amorphous In-Ga oxide (In:Ga = 2:1), In atom (bonded to 6 O at 2.13 to 2.43 Å), defect-free, quenched sample 8 by LAK on r2SCAN geometries (remark: such values missed their lab check, which had only other elements; a learned potential made the glass) => quadrupole coupling C_Q of ¹¹⁵In 245 MHz